Task: estimate the HSE06 hybrid DFT result for a Si dangling bond (backed by two Si and one Ge) with added H near the interface of SiO2 on Si0.5Ge0.5(001) strained to Si (0.8 Å into the Si0.5Ge0.5 from interface 2) (remark: one site in one model; shallow levels aren't counted; a lower structure may be missing).
Answer: stable charge state q for EF anywhere in the Si0.5Ge0.5 band gap 0.00 e